Calculations on TaMo2N3 in P-62m, No. 189 with PBEsol yield a density of 11.31 g/cc, an average nearest-neighbor distance ⟨d_NN⟩ of 2.180 Å, a lattice parameter a of 4.982 Å, a c-axis length of 2.834 Å and a Mo-site bond length averaged over the 6 nearest neighbours of 2.186 Å.

Calculations on half-Heusler HfPtGe (+2.4% uniaxial strain along [001]) with PBEsol yield a density of 12.90 g/cc, an average nearest-neighbor distance ⟨d_NN⟩ of 2.653 Å, a shortest bond length from Pt to its first coordination sphere of 2.653 Å, a maximum first-shell Pt–neighbour separation r_max of 2.653 Å and an average transverse strain of -0.869 %.

With r2SCAN, we obtain for TiTaAg2 in P-6m2, No. 187 a density of 10.70 g/cc, an average nearest-neighbor distance ⟨d_NN⟩ of 2.839 Å, a lattice parameter a of 2.839 Å, a c-axis length of 9.887 Å and an Ag-site bond length averaged over the 12 nearest neighbours of 2.902 Å.

With PBEsol, we obtain for B3PN2 in Imm2, No. 44 a density of 3.309 g/cc, an average nearest-neighbor distance ⟨d_NN⟩ of 1.640 Å, a lattice parameter a of 2.773 Å, a b-axis lattice constant of 8.397 Å, a c-axis length of 3.940 Å and an average distance between P and its 4 nearest neighbours of 1.883 Å.

Calculations on SnSiO4 in Cmmm with PBEsol yield a density of 5.871 g/cc, an average nearest-neighbor distance ⟨d_NN⟩ of 1.838 Å, a lattice parameter a of 6.273 Å, a b-axis lattice constant of 6.435 Å, a c-axis length of 2.954 Å and a Si-site bond length averaged over the 6 nearest neighbours of 1.830 Å.

With PBEsol, we obtain for AuGaO2 in R-3m, No. 166 a density of 10.35 g/cc, an average nearest-neighbor distance ⟨d_NN⟩ of 2.018 Å, a lattice parameter a of 3.001 Å, a c-axis length of 18.43 Å and an Au-site bond length averaged over the 2 nearest neighbours of 2.076 Å.

With PBEsol, we obtain for rock-salt TaC in Fm-3m (-1.6% biaxial strain in the (001) plane) a density of 15.03 g/cc, an average nearest-neighbor distance ⟨d_NN⟩ of 2.184 Å, a shortest bond length from C to its first coordination sphere of 2.184 Å, a maximum first-shell C–neighbour separation r_max of 2.234 Å and an ε_zz (z normal to the (001) plane) of 0.630 %. As measured, unstrained TaC (NaCl type, Fm-3m) has a density of 14.5 g/cm³ (X-ray density).

With PBEsol, we obtain for B4As3N in P-43m, No. 215 a density of 5.118 g/cc, an average nearest-neighbor distance ⟨d_NN⟩ of 1.836 Å, a lattice parameter a of 4.506 Å, an average distance between N and its 4 nearest neighbours of 1.710 Å and an average distance between As and its 4 nearest neighbours of 2.044 Å.